Computed values

C1 Mn2 Sb1 (P6_3/mmc) by hybrid DFT (HSE06) → magnetization M 2.05 μ_B/atom